Simulation summary

- alpha-aluminium: r2SCAN bulk modulus 92 GPa [measured: bulk modulus 75 GPa (293 K)]
- orthorhombic MnVB2(010) slab (Amm2), 6.0 Å film: PBEsol work function 4.63 eV